Simulation summary

Zr(NMe2)4 adsorbed on dried amorphous SiO2, with strained, exposed Si and 1.4 free OH per nm², coverage 0.69 per nm², intact
functional: ωB97M-V//r2SCAN+rVV10
remark: the same calculation in r2SCAN+rVV10 missed its lab check; one small patch, and a learned potential made the glass; the surface is metastable, as it has a lower form
ΔE_ads (negative means binding): -4.05 eV